Crystal	Space group	Functional	Energy of formation [eV per atom]
Hf2Ta2TiSe10	P3m1	vdW-DF-cx	-1.1